With r²SCAN, we obtain for CsCl-type AlSc a transport spin polarization (negative if minority spins dominate) of 0.0 %, a smallest principal plasma frequency of 3.67 eV, a maximum directional plasma frequency ωp,max of 3.67 eV, a resistivity–mean free path product of 19.6 10⁻¹⁶ Ω m², a product of bulk resistivity and mean free path along the most favourable axis of 19.6 10⁻¹⁶ Ω m² and a resistivity–mean free path product along the least favorable axis of 19.6 10⁻¹⁶ Ω m². With r²SCAN, we obtain for Bi2CsF7 [R-3m] a magnetic moment of 0.00 Bohr magnetons per atom. Calculations on AgH3F4 [C2/m] with r2SCAN+D4 yield a ΔHf of -1.53 eV per atom. With r2SCAN+D4, we obtain for Al2CF2 [R3m] an average volume per atom of 11.8 Å³ per atom. Calculations on BiLaCa [I4/mmm] with r2SCAN+rVV10 yield a magnetic moment of 0.00 Bohr magnetons per atom. Calculations on ScCuTe2 [P63mc] with GGA-PBE yield a maximum eigenvalue of the hole effective-mass tensor of 0.71 mₑ, a density of states effective mass of holes mdh of 1.21 mₑ, a splitting between the top two valence bands at the VBM of 0.03 eV, a minimum energy spacing between the highest and second-highest valence bands near the band edge of 0.00 eV and an n-type Fermi surface complexity factor Nv*K* of 6.1. Calculations on Sn2InLu [P4/mmm] with r2SCAN+rVV10 yield a ΔHf of -0.38 eV per atom. With r2SCAN+rVV10, we obtain for TlPN2 [I-42d] a magnetic moment of 0.00 Bohr magnetons per atom. Calculations on Pt3SrP [P4mm] with r²SCAN yield a ΔHf of -0.93 eV per atom. Calculations on WNb2BaSe6 [P-62m] with HSE yield a magnetic moment of 0.00 Bohr magnetons per atom. Calculations on Bi2Mg2Sr [P-3m1] with r2SCAN with spin-orbit coupling yield an E_inv (r2SCAN, negative for inverted bands) of 0.53 eV. Calculations on 2H-stannic sulfide [P-3m1] (temperature: 600, carriers: electrons, doping: 20) with AMSET in r2SCAN with spin-orbit coupling yield a thermopower from AMSET at 600 K for electron doping of 10²⁰ cm⁻³ of -248 μV K⁻¹. With r2SCAN+rVV10, we obtain for LuLiTe2 [P-3m1] a ΔHf of -1.46 eV per atom. With r2SCAN, of the electrons alone, at long wavelengths, we obtain for NpScRb2O6 [Fm-3m] a real part of the refractive index of 2.215 and a birefringence of 0.000. Calculations on ScOI (scandium oxyiodide) [Pmmn] with r2SCAN+D4 yield a calculated band gap of 2.27 eV. With Boltzmann equation in PET-MAD, on a structure that the potential relaxed and DFT didn't, we obtain for AlBaKF6 [F-43m] (temperature: 300) a wave-like tunneling fraction of κL at 300 K from the Boltzmann transport equation with a machine learning potential of 11 %, a relative weight of the four-phonon channel in the scattering of phonons that carry heat, from MLIP-based Boltzmann transport at 300 K of 20 % and a Λ50 at 300 K (phonon BTE, MLIP) of 10.7 nm.